- K3Ba2PuO6 (C2/m): r2SCAN shifted to the HSE06 gap refractive index at 589 nm (nearly perpendicular to the ab plane) 1.81, refractive index at 589 nm (at 11° from a) 1.87, refractive index at 589 nm (at 11° from b) 1.87
- CsKPtSe2 (Imm2, #44): r2SCAN+rVV10 shifted to the HSE06 gap refractive index at 589 nm (along a) 2.97, refractive index at 589 nm (along b) 2.55, refractive index at 589 nm (along c) 2.14
- Ba3Ge2P4 (C2/c): r2SCAN+rVV10 shifted to the HSE06 gap refractive index at 589 nm (at 9° from c) 3.44, refractive index at 589 nm (along b) 3.49, refractive index at 589 nm (nearly perpendicular to the bc plane) 3.73
- BrCl2Gd (C2/m, #12): r2SCAN+rVV10 shifted to the HSE06 gap refractive index at 589 nm (at 11° from c) 1.74, refractive index at 589 nm (at 31° from a) 1.77, refractive index at 589 nm (along b) 1.79
- Pb8Fe3F24 (P-1): r2SCAN+U shifted to the HSE06 gap refractive index at 589 nm (at 49° from c) 1.83, refractive index at 589 nm (at 47° from b) 1.86, refractive index at 589 nm (at 43° from a) 1.86
- Cs3Mg2Br5Cl2 (I4/mmm): r2SCAN+rVV10 shifted to the HSE06 gap refractive index at 589 nm (across c) 1.78, refractive index at 589 nm (along c) 1.77
- HoO8RbS2 (P-3, #147): r2SCAN shifted to the HSE06 gap refractive index at 589 nm (across c) 1.56, refractive index at 589 nm (along c) 1.57
- CePbSe4Tl2 (P2/m, #10): r2SCAN+rVV10 shifted to the HSE06 gap refractive index at 589 nm (at 51° from c) 3.38, refractive index at 589 nm (along b) 3.39, refractive index at 589 nm (at 33° from a) 3.49
- CdMn2O14P4 (P-1, #2): r2SCAN+U shifted to the HSE06 gap refractive index at 589 nm (at 44° from c) 1.70, refractive index at 589 nm (at 56° from b) 1.77, refractive index at 589 nm (at 46° from a) 1.87
- Ba3O5Rh (P4/mbm, #127): r2SCAN shifted to the HSE06 gap refractive index at 589 nm (across c) 2.20, refractive index at 589 nm (along c) 2.63
- Ba6Bi2O18Te3 (Immm, #71): r2SCAN shifted to the HSE06 gap+SOC refractive index at 589 nm (along a) 2.18, refractive index at 589 nm (along b) 2.18, refractive index at 589 nm (along c) 2.17
- Ba2PuS6 (P4_2/nmc, #137): r2SCAN+rVV10 shifted to the HSE06 gap refractive index at 589 nm (across c) 2.85, refractive index at 589 nm (along c) 2.89